a 6-atom Sn cluster on α-cristobalite SiO2(101) with 2.4 OSiMe3 and 2.4 OH per nm², lowest form found, unreacted with the surface
functional: HSE06+D3(BJ)//r2SCAN+rVV10
remark: the same calculation in r2SCAN+rVV10 missed its lab check; may include a change of the surface itself; includes a change of depth between the clusters
fragmentation energy into adsorbed clusters of 4 and 2 atoms: 3.46 eV